DFT results

When Lu5NiPb3 (P63/mcm) is calculated with r2SCAN meta-GGA, the bulk modulus is 66 GPa.
When altaite (lead telluride) is calculated with r2SCAN+rVV10, the bulk modulus is 45 GPa. Measurements on it find a bulk modulus of 39.76 GPa (NaCl-type, 298 K, adiabatic).
When Ta$_2$SrBa$_3$O$_9$ (P$\bar{3}$m1) is calculated with r2SCAN meta-GGA, the bulk modulus is 105 GPa.
We ran r2SCAN+U on mullite-type Ga$_2$Fe$_2$Bi$_2$O$_9$ and found that its bulk modulus is 94 GPa.